DFT results

Formula  Symmetry  Case  Theory  Remark  Result  measured
LaPd2Sn2  C2/m  (010) surface, 13.6 Å film  v2-sregTM  -  work function Φ 4.01 eV  -
monoclinic Ca2ScAgTe4  P2/m  Na substituting for Ca (site 2 of 2), 1 in every 8 substituted  SCAN+rVV10  doubtful: it includes the strain energy of another functional's geometry  ΔE_sub 2.02 eV  -
Sc2Hf2Zr  R-3m  -  r2SCAN  -  ΔE_f 0.07 eV/atom  -
tetragonal Ta2Ge  I4/mcm  neutral Ge monovacancy, 24-atom supercell, Ta-rich conditions  HSE06  doubtful: it includes the strain energy of another functional's geometry  energy of formation 1.32 eV  -
orthorhombic Y3ZnN  Cmcm  (100)-oriented surface, 3.5 Å thick  r2SCAN  -  N(E) within ~0.4 eV of E_F 0.779 states/eV per atom  -
Sn3Si5  P-4m2  neutral Si-on-Sn antisite (site 1 of 2), 32-atom cell  HSEsol  -  calculated largest E_g near the Fermi energy 0.649 eV; calculated energy of the lowest unoccupied state relative to the highest occupied state 0.649 eV  -
tetragonal ordered Ta0.5Nb0.5Mo3  P4/mmm  neutral Nb on the Ta site, 32-atom host supercell  LDA  -  N(E) within ~0.4 eV of E_F 0.539 states/eV per atom  -
monoclinic CoNiInSb  P21  -  vdW-DF2  -  N(E) within ~0.2 eV of E_F 0.603 states/eV per atom  -
rhombohedral La4Ti3O12  R-3  S substituting for O (4-fold site), 1 in every 24 substituted  HSE06  -  a-axis lattice constant 5.589 Å; cell length c 27.62 Å; mean distance between the dopant and the closest atom 2.456 Å; change in average atomic volume 6.866 %  -
cubic WMn2Al  Fm-3m  (110)-oriented surface, 4.1 Å thick  LDA  -  work function Φ 4.79 eV  -
monoclinic Co3Ni2ZnSi9  C2  middle impurity pair  r2SCAN+rVV10  doubtful: it includes the strain energy of another functional's geometry  pairwise interaction energy ΔE_int (positive = repulsive) 0.161 eV  -
orthorhombic CdPtRh2O6  Cmmm  S substituting for O (2-fold site), 1 in every 24 substituted  WC  doubtful: it includes the strain energy of another functional's geometry  ΔE_sub 1.89 eV  -
monoclinic Mo3Al8  C2/m  -  TM  -  N(E) within ~0.4 eV of E_F 0.194 states/eV per atom  -
EuCl2  Pnma  neutral Li interstitial, 24-atom cell  N12  -  M_tot per cell 56.95 μ_B; highest spin moment of any atom 6.816 μ_B  -
3R beta-CuCNS  R3m  Ru substituting for Cu, 1 in every 8 substituted  PBEsol+DMFT  -  maximum long-time d-shell magnetic moment in the paramagnetic phase 2.355 μ_B; largest equal-time local magnetic moment of any d shell 2.524 μ_B  -
IrRhZn4Si2  P-6m2  -  PET-MAD-S 1.6 (machine-learned potential)  -  elastic stiffness coefficient c44 49.13 GPa; Poisson's ratio ν_H in the Hill approximation 0.344; isotropic aggregate V_P 4.887 km/s; shear sound speed (polycrystalline) 2.384 km/s; Debye temperature from elastic wave velocities 326.6 K  -
D019 Fe3Ga  -  (10-10)-oriented surface, 13.2 Å thick  PBEsol  -  surface energy per unit area 2.03 J/m^2  -
tetragonal Pt8In  I4/mmm  (100)-oriented surface, 12.6 Å thick  MACE-MPA-0 (machine-learned potential)  -  surface energy per unit area 1.93 J/m^2  -
orthorhombic La2SnSe5  Pbam  (100)-oriented surface, 12.1 Å thick  r2SCAN+SOC  -  calculated band gap 0.00 eV  bulk La2SnSe5 (phase not stated): optical gap = 1.65 eV
InGaZnO4  R3m  Cd substituting for In, 1 in 4  r2SCAN+rVV10  -  ΔE_sub 3.16 eV  -
hexagonal Sr3IrN3  P63/m  (0001)-oriented surface, 10.5 Å thick  SG4  -  calculated band gap 0.00 eV  -
MgTiAu4  Cmmm  (010) surface, 12.9 Å film  MS-PBEl  doubtful: it includes the strain energy of another functional's geometry  surface energy per unit area 1.67 J/m^2  -
hexagonal W2MoN3  P-6m2  -  PET-MAD-S 1.6 (machine-learned potential)  -  shear modulus (VRH average) 120.8 GPa; Hill-averaged Young's modulus 322.1 GPa; elastic stiffness coefficient c11 505.8 GPa; elastic stiffness coefficient c12 198.2 GPa; elastic stiffness coefficient c13 223.5 GPa; elastic stiffness coefficient c33 592.7 GPa  -
monoclinic Sn5Ge4Si3  Cm  neutral Si monovacancy (next to 3 Ge and 1 Si), vs. pure elements, 36 atoms/cell  PBEsol  -  energy of formation -0.14 eV  -